Computed values

| formula | space group | system | functional | remark | defect formation enthalpy ΔHf [eV] |
|---|---|---|---|---|---|
| InZn3Hf2 | Fmmm, No. 69 | neutral indium antisite on the hafnium site (next to 2 Hf, 2 In and 10 Zn), 36-site supercell, all Δμ = 0 relative to the elemental phases | hybrid DFT (HSE06) | doubtful: it includes the strain energy of another functional's geometry | 1.3 |
| Zr2Hf3S6Te4 | P1, No. 1 | neutral tellurium vacancy (site 3 of 4), 30-site supercell, all Δμ = 0 relative to the elemental phases | rVV10 | doubtful: it relaxed to a cell whose proportions differ from the given one's by over 8% | 2.5 |
| Al2In2AsSb3 | P-4m2, No. 115 | neutral arsenic antisite on the antimony site (next to 4 In), 32-site supercell, all Δμ = 0 relative to the elemental phases | DFT-LDA | doubtful: it includes the strain energy of another functional's geometry | -0.1 |
| NiIrSr2 | R3m, No. 160 | neutral strontium interstitial, 28-site supercell, all Δμ = 0 relative to the elemental phases | DFT (r2SCAN) | - | 1.9 |
| Ge8S3Se4Te | Pm, No. 6 | neutral selenium antisite on the sulfur site (site 3 of 3), 32-site supercell, all Δμ = 0 relative to the elemental phases | PET-MAD-S 1.6 (machine-learned potential) | doubtful: it includes the strain energy of another functional's geometry | 0.1 |
| MnHf3N | Cmcm, No. 63 | neutral manganese vacancy, 30-site supercell, all Δμ = 0 relative to the elemental phases | MACE-MPA-0 (machine-learned potential) | - | 1.1 |
| Sn4AuPd3Ba2 | P-4m2, No. 115 | neutral tin vacancy (site 2 of 3), 30-site supercell, all Δμ = 0 relative to the elemental phases | optB88-vdW | doubtful: it includes the strain energy of another functional's geometry | 1.7 |
| Pb4Se3Te | I4/mmm | neutral H interstitial, 40-atom cell, from the pure elements | r2SCAN+SOC | doubtful: it includes the strain energy of another functional's geometry | 0.6 |
| CsLiTlBi | R3m | neutral Bi interstitial, 32-atom cell, from the pure elements | SG4 | doubtful: it includes the strain energy of another functional's geometry | 0.7 |
| SnCu4Ba2Sb3 | P-4m2, No. 115 | neutral copper vacancy (site 1 of 3), 30-site supercell, all Δμ = 0 relative to the elemental phases | r2SCAN+SOC | doubtful: it includes the strain energy of another functional's geometry | 0.2 |
| CrLiP2O7 | P21, No. 4 | neutral oxygen vacancy (site 1 of 7), 44-site supercell, all Δμ = 0 relative to the elemental phases | DFT (r2SCAN) | - | 4.6 |
| ordered Sc0.5Al0.5N | P4mm, No. 99 | neutral aluminum vacancy (site 2 of 3), 48-site supercell, all Δμ = 0 relative to the elemental phases | BEEF-vdW | doubtful: it includes the strain energy of another functional's geometry | 7.1 |